Crystal  Symmetry  Case  Method  Remark  Result  experimental value
IrLaGe  P4/nmm  -  PET-OMat-S (machine-learned potential)  -  highest zone-centre vibration of the computed cell 209.6 cm⁻¹  -
MgCd3S3Se  Cm  -  GGA-PBEsol  -  formation energy -0.8 eV per atom  -
Rb2NaInBr4  P2/m  -  DFT-LDA  doubtful: it includes the strain energy of another functional's geometry  formation energy -1.6 eV per atom  -
Sc4Se3SCl4  Fmm2  -  r²SCAN+D3(BJ)  -  lowest optical phonon at the zone centre (negative if imaginary) 84.30 cm⁻¹  -
K2ThSnSe4  P2/m  -  WC  -  hole mass (harmonic mean over directions) 0.567 m_e  -
Rb2AgBr3Cl  Amm2  -  MACE-MPA-0 (machine-learned potential)  without LO-TO splitting  highest zone-center phonon frequency 228 cm⁻¹  -
LaS2  Immm  -  GGA-PBEsol  -  highest zone-centre vibration of the computed cell 496.0 cm⁻¹  -
Ga3SeS2  P-1  -  HSE06+D3(BJ)  -  hole mass (harmonic mean over directions) 0.372 m_e; shear modulus (Hill average) 24.46 GPa; Young's modulus (Hill average) 60.82 GPa; highest zone-centre vibration of the computed cell 361.7 cm⁻¹; energy of mixing from GaS and GaSe in the R-3m structure 2.836 meV/atom; Poisson's ratio (Hill average) 0.243  -
Zn6SnO8  Fm-3m  -  r²SCAN  -  formation energy -1.5 eV per atom  -
Ag3Na3Sb2  R-3m  uniaxial [0001] strain of -1%  r²SCAN  -  volume 26 Å³ per atom  -
CaC2  P42/mnm  -  DFT-LDA  -  lowest optical phonon at the zone centre (negative if imaginary) -103.7 cm⁻¹  -
gamma-H4NBr  P4/nmm  +1.5% uniaxial strain along [100]  r²SCAN+D3(BJ)  without LO-TO splitting  highest zone-center phonon frequency 3268 cm⁻¹  unstrained H4NBr (phase II, disordered cubic (CsCl type), P-43m): highest zone-centre phonon 3135 cm⁻¹ (single crystal, 300 K, F2 N-H stretch (nu3), highest Raman-active fundamental, Raman scattering)
chalcopyrite CuBSe2  -  uniaxial [110] strain of -3%  GGA-PBEsol  without LO-TO splitting  highest zone-center phonon frequency 598 cm⁻¹  -
RuLaGe  P4/nmm  -  vdW-DF3-opt2  -  volume 22 Å³ per atom  -
IrSrAs  P63/mmc  -  HSE12s  -  computed band gap 0.0 eV  -
Cd3Hg2S4Se  R3m  under biaxial strain of +3% in the (0001) plane  HSE  -  volume 27 Å³ per atom  -